Calculated properties

Q: What does harmonic transition-state theory on optB88-vdW//rev-vdW-DF2 give for the splitting of surface-bound MoO2Br2 into adsorbed MoO2Br and one bromine adatom on the silicon-terminated (112) face of tetragonal MoSi2 precovered with 12.1 oxygen atoms per square nanometer (periodic surface cell of 1.24 square nanometres) (remark: the same calculation in rev-vdW-DF2 missed its lab check on clean surfaces' barriers; the surface itself rearranges; the layer rearranges into a higher form than its reference, and a lower one may exist; the layer has a lower arrangement that the search missed; may include a further rebuilding of the surface)?
A: The log10 of the reverse reaction rate per site in s⁻¹ at unit coverages and 300 °C is -10.7.

Task: estimate the harmonic transition-state theory on rev-vdW-DF2 result for the reaction H2* → 2 H* on Ru(10-15) precovered with 2.4 acac per nm² (1.69 nm² cell, acac: acetylacetonate) (remark: this method missed its lab check on clean surfaces' barriers).
Answer: log10 of the reverse reaction rate per site in s⁻¹ at unit coverages and 300 °C 8.0 and log10 of the reactive sticking coefficient at 300 °C, neglecting site blocking by the layer 0.0

Task: estimate the harmonic transition-state theory on rev-vdW-DF2 result for the reaction NbHCp2* → NbCp2* + H* on Si-terminated NbSi2(10-12) (remark: this method missed its lab check on barriers; an adsorbate's ring lies on the surface, and has nearly left its metal; the surface itself rearranges; the barrier may be far too high, as the path may not begin at the reactant's lowest pose).
Answer: log10 of the reverse reaction rate per site in s⁻¹ at unit coverages and 300 °C 5.2

Task: estimate the harmonic transition-state theory on optB88-vdW//rev-vdW-DF2 result for the reaction H2* → 2 H* on Al/Sc-terminated Al3Sc(111) precovered with 16.4 Al per nm² (periodic surface cell of 1.16 square nanometres) (remark: the same calculation in rev-vdW-DF2 missed its lab check on clean surfaces' barriers; the surface itself rearranges).
Answer: log10 of the reverse reaction rate per site in s⁻¹ at unit coverages and 300 °C -1.7

Task: estimate the harmonic transition-state theory on RPBE//rev-vdW-DF2 result for the elementary step SiH2Cl2* → SiH2Cl* + Cl* on tetragonal WSi2(112) (Si termination) with CH3 pre-adsorbed at 4.8 per nm² (periodic surface cell of 1.24 square nanometres) (remark: the surface itself rearranges; the layer rearranges into a higher form than its reference, and a lower one may exist; the barrier may be too high, as the path starts above the reactants' lowest state).
Answer: log10 of the reverse reaction rate per site in s⁻¹ at unit coverages and 300 °C 5.6

Task: estimate the harmonic transition-state theory on RPBE//rev-vdW-DF2 result for Si2H6(a) + I(a) → SiH3SiH2(a) + HI(a) on Mo5Si3(110) (Si-terminated) (remark: the path's real top is probably higher; only an estimate, as no saddle converged; a reactant or product has no intact minimum).
Answer: log10 of the reverse reaction rate per site in s⁻¹ at unit coverages and 300 °C 13.1

Q: What does harmonic transition-state theory on optB88-vdW//rev-vdW-DF2 give for SiCl2* → SiCl* + Cl* on the Sc/Si-terminated ScSi(010) surface (lattice constants c < a < b) (remark: the same calculation in rev-vdW-DF2 missed its lab check on barriers; a bond is so stretched that an adsorbate may be little more than its pieces; the saddle is mainly another motion than the bond's breaking)?
A: The log10 of the reverse reaction rate per site in s⁻¹ at unit coverages and 300 °C is 1.8.

Q: What does harmonic transition-state theory on rev-vdW-DF2 give for the step TaBr* → Ta* + Br* on the Al-terminated Al3Ta(110) surface with an Al precoverage of 6.5 nm⁻² (periodic surface cell of 1.4 square nanometres) (remark: this method missed its lab check on clean surfaces' barriers; an adsorbed state may be short-lived; the barrier may be too high, as the path starts above the reactants' lowest state; the surface itself rearranges)?
A: The log10 of the reverse reaction rate per site in s⁻¹ at unit coverages and 300 °C is 9.0.

Task: estimate the harmonic transition-state theory on optB88-vdW//rev-vdW-DF2 result for the reaction SiH2Cl2* → SiH2Cl* + Cl* on Ni-terminated δ-Ni2Si(100) (axes b < a < c) precovered with 5.7 Cl per nm² (1.05 nm² cell) (remark: the same calculation in rev-vdW-DF2 missed its lab check on clean surfaces' barriers; the barrier may be too high, as the path starts above the reactants' lowest state).
Answer: log10 of the reverse reaction rate per site in s⁻¹ at unit coverages and 300 °C 4.0 and log10 of the reactive sticking coefficient at 300 °C, neglecting site blocking by the layer -0.8

Q: What does harmonic transition-state theory on RPBE//rev-vdW-DF2 give for the reaction CO* → C* + O* on Si/Ti-terminated Ti5Si3(0001) (remark: the program warned about an electronic state; an adsorbed atom has sunk below the surface)?
A: The log10 of the reverse reaction rate per site in s⁻¹ at unit coverages and 300 °C is -33.2.

Q: What does harmonic transition-state theory on optB88-vdW//rev-vdW-DF2 give for the surface reaction Al(CH3)3(ads) → Al(CH3)2(ads) + CH3(ads) on Al/Rh-terminated RhAl(110) with preadsorbed Rh at a coverage of 15.8 nm⁻² (periodic surface cell of 1.01 square nanometres) (remark: the same calculation in rev-vdW-DF2 missed its lab check on clean surfaces' barriers; an adsorbed state may be short-lived; only an estimate, as no saddle converged; further bonds break past the saddle)?
A: The log10 of the reverse reaction rate per site in s⁻¹ at unit coverages and 300 °C is 12.1.

Q: What does harmonic transition-state theory on RPBE//rev-vdW-DF2 give for the reaction Co(tmeda)Cl2* + BH2* → Co(tmeda)Cl* + BH2Cl* on Co(0001) (tmeda: tetramethylethylenediamine) (remark: a pose with a barely broken bond is lower; the barrier may be far too high, as the path may not begin at the reactant's lowest pose; the path's real top is probably higher; only an estimate, as no saddle converged; further bonds break past the saddle)?
A: The log10 of the reverse reaction rate per site in s⁻¹ at unit coverages and 300 °C is -1.9.

Task: estimate the harmonic transition-state theory on RPBE//rev-vdW-DF2 result for the dissociation of adsorbed Al(CH3)3Cl into adsorbed Al(CH3)2Cl and CH3 on the Al-terminated NiAl(100) surface.
Answer: log10 of the reverse reaction rate per site in s⁻¹ at unit coverages and 300 °C 0.0

Q: What does harmonic transition-state theory on rev-vdW-DF2 give for the formation of Mo(C6H6)* and C6H6* from Mo(C6H6)2* on the Mo/N-terminated (001) facet of β-phase Mo2N (remark: this method missed its lab check on barriers; the path may rise further; a lower path, on which other bonds change too, may exist; only an estimate, as no saddle converged)?
A: The log10 of the reverse reaction rate per site in s⁻¹ at unit coverages and 300 °C is -21.4 and the log10 γ at 300 °C, γ = reaction probability per gas-surface collision is -0.2.

Q: What does harmonic transition-state theory on optB88-vdW//rev-vdW-DF2 give for the reaction Al(N(CH3)2)I2* → Al(N(CH3)2)I* + I* on Al-terminated D023-ZrAl3(110) (remark: the same calculation in rev-vdW-DF2 missed its lab check on barriers; no saddle was found on the path)?
A: The log10 of the reverse reaction rate per site in s⁻¹ at unit coverages and 300 °C is 10.5 and the log10 γ at 300 °C, γ = reaction probability per gas-surface collision is 0.0.

Q: What does harmonic transition-state theory on r²SCAN+rVV10//rev-vdW-DF2 give for the dissociation of adsorbed Si3H8 into adsorbed SiH3SiH2 and SiH3 on Si-terminated NiSi2(111) with 15.6 preadsorbed Ni atoms per nm² (periodic surface cell of 1.15 square nanometres) (remark: the same calculation in rev-vdW-DF2 missed its lab check on clean surfaces' barriers; the barrier may be far too high, as the path may not begin at the reactant's lowest pose; the saddle is mainly another motion than the bond's breaking)?
A: The log10 of the reverse reaction rate per site in s⁻¹ at unit coverages and 300 °C is -3.9 and the log10 γ at 300 °C, γ = reaction probability per gas-surface collision is 0.0.